- MoPt₂SeS₄Te (P1, No. 1): MACE-MPA-0 (machine-learned potential) (remark: doubtful: it includes the strain energy of another functional's geometry) energy relative to the composition-weighted average of MoPt₂Se₅Te and MoPt₂S₅Te in their Cm forms -8.867 meV atom⁻¹